Formula  Case  Functional  Remark  Optical band gap widening of the undoped host with the same number of electrons in the rigid-band model [eV]  Optical effective mass for the same electron doping modeled by a rigid Fermi-level shift in the undoped host [m_0]  Unscreened plasmon energy of the undoped host at matched electron density in the rigid-band approximation (RBA) [eV]
Ga_Mg-doped MgZnO2 (Pmc21) at 12.5% site fraction, 2.6×10²¹ Ga/cm³  ordered alloy, periodically repeated neutral dopants, lattice constants fixed at the undoped r2SCAN values, no SOC  TASK on r²SCAN geometries  the same calculation in HSE06 missed its lab check  1.508  0.599  2.47